DFT results

r²SCAN+rVV10 run on α-cristobalite SiO2(101) with 4.9 single silanols per nm², band of the antisymmetric Si-O stretch of O bonded to two Si (one mode per cell) at the reacting site before the step O-SiMe3* + HfCl4 → O-HfCl3* + SiMe3Cl (earlier: SiMe3(NMe2) binds at O-H and loses NMe2 as HNMe2), 1.6 nm² cell (remark: such values missed their lab check in r2SCAN+rVV10) finished: vibrational frequency in the harmonic approximation = 1085 cm^-1, harmonic frequency ω of the deuterated analog (D for H) = 1085 cm^-1
rev-vdW-DF2 run on hydroxylated m-HfO2(-111) with 2.3 terminal and 2.3 bridging OH groups per nm², band of the O-H stretch of hydrogen-bonded OH bonded to two Hf (one mode per cell) at the reacting site before the step O-H* + RuCp2 → O-Ru(C5H5)* + CpH, 1.3 nm² cell (remark: such values missed their lab check in r2SCAN+rVV10) finished: vibrational frequency in the harmonic approximation = 2972 cm^-1
r²SCAN+rVV10 run on hydroxyl-covered (0001) face of alpha-Al2O3 with 15.3 bridged OH groups/nm², band of the O-H stretch of weakly hydrogen-bonded OH bonded to two Al (one mode per cell) at the reacting site after the step O-H* + SiPh(OMe)3 → O-SiPh(OMe)2* + MeOH, 1.4 nm² cell (remark: such values missed their lab check in r2SCAN+rVV10; the product may have lower forms) finished: vibrational frequency in the harmonic approximation = 3793 cm^-1, harmonic frequency ω of the deuterated analog (D for H) = 2761 cm^-1
DFT (PBEsol) run on bare ruthenium (0001) substrate, band of the Al-O stretch of O bonded to Al, C and Ru (one mode per cell) at the reacting site after the step AlMe2(OiPr) → AlMe(OiPr)* + Me*, 1.0 nm² cell (remark: such values missed their lab check in r2SCAN+rVV10; the product may have lower forms) finished: vibrational frequency in the harmonic approximation = 492 cm^-1
DFT (PBEsol) run on NH2/H-terminated Si(100)-(2×1) (one of each per dimer, all NH2 on the same side of the dimer row), band of the Si-N stretch of NH2 bonded to Hf and Si (one mode per cell) at the reacting site after the step N-H* + Hf(NEtMe)4 → N-Hf(NEtMe)3* + HNEtMe, 1.2 nm² cell (remark: the product may have lower forms) finished: vibrational frequency in the harmonic approximation = 693 cm^-1
DFT (PBEsol) run on bare molybdenum (110) substrate, band of the in-plane vibration of H bonded to three Mo (mixed with the up-and-down vibration of H bonded to three Mo; the lower in wavenumber of 2 such; one mode per cell) at the reacting site after the step Et* → CH2=CH2* + H* (earlier: Et is adsorbed alone), 1.1 nm² cell (remark: such values missed their lab check in r2SCAN+rVV10; the product may have lower forms) finished: vibrational frequency in the harmonic approximation = 839 cm^-1
r²SCAN+rVV10 run on (10-10) surface of AlN with one OH group bonded to each outermost aluminum and one hydrogen atom to each outermost nitrogen, band of the antisymmetric Si-C stretch of CH3 bonded to Si (mixed with the rock of CH3 bonded to Si; 2 modes per cell) at the reacting site after the step O-H* + SiMe3(NMe2) → O-SiMe3* + HNMe2, 0.9 nm² cell (remark: the product may have lower forms) finished: harmonic vibrational frequency (intensity-weighted average) = 676 cm^-1, harmonic frequency ω of the deuterated analog (D for H) = 547 cm^-1
rev-vdW-DF2 run on β-Si3N4(0001) (NH2: 6.0 nm⁻², NH: 6.0 nm⁻²), band of the twist of CH2 bonded to two C (mixed with the rock of CH3 bonded to C; bend of CH bonded to two C and Ru; one mode per cell) at the reacting site after the step N-H* + Ru(EtCp)(dmpd) → N-Ru(EtCp)* + Hdmpd (dmpd = 2,4-dimethylpentadienyl), 1.5 nm² cell (remark: such values missed their lab check in r2SCAN+rVV10; the product may have lower forms) finished: vibrational frequency in the harmonic approximation = 1242 cm^-1
DFT (PBEsol) run on hydroxylated bixbyite Y2O3(111), with 3.1 bridging OH per nm², band of the symmetric C-H stretch of CH3 bonded to Si (3 modes per cell) at the reacting site after the step O-H* + SiMe3(NMe2) → O-SiMe3* + HNMe2, 1.9 nm² cell (remark: such values missed their lab check in r2SCAN+rVV10; the product may have lower forms) finished: harmonic vibrational frequency (intensity-weighted average) = 2897 cm^-1
rev-vdW-DF2 run on Si0.5Ge0.5(100), with OH on each dimer's Si and H on its Ge, on alternate sides of the row, band of the bend of OH bonded to Si (mixed with the Si-O stretch of OH bonded to Si; 2 modes per cell) at the reacting site after the step O-H* + HfCl4 → O-HfCl3* + HCl, 1.2 nm² cell (remark: one random arrangement of the alloy; the product may have lower forms) finished: harmonic vibrational frequency (intensity-weighted average) = 768 cm^-1
RPBE at r²SCAN's lattice run on GaN, Be substituting for Ga (BeGa), charge -1, C3v symmetry, local vibrational mode: the 2nd highest of 2, in a phonon gap (remark: its lab check passed, but had no case like this) finished: vibrational frequency in the harmonic approximation = 461 cm^-1
DFT (PBEsol) run on 2H-WSe2, P substituting for Se next to Mo substituting for W (PSe–MoW), 2H polytype, at the measured lattice, charge -1, Cs symmetry, local vibrational mode: the 2nd highest of 4 finished: vibrational frequency in the harmonic approximation = 333 cm^-1